SCAN gives ordered Hf0.8Ti0.2C (R-3m) a near-Fermi-level density of states (DOS, window half-width ≈ 0.4 eV) of 0.136 states/eV per atom.

LDA predicts that TaMoS3Se (P3m1) has a near-Fermi-level density of states (DOS, window half-width ≈ 0.4 eV) of 0.355 states/eV per atom.

GGA-PBE gives Si-site Sb (Sb_Si) (site 2 of 2) in PtPdSi2 (Pmn2_1) (12.5% Sb doping) a near-Fermi-level density of states (DOS, window half-width ≈ 0.4 eV) of 0.316 states/eV per atom.

GGA-PBE gives SnGeCSi9 (Cm) a near-Fermi-level density of states (DOS, window half-width ≈ 0.4 eV) of 0.121 states/eV per atom.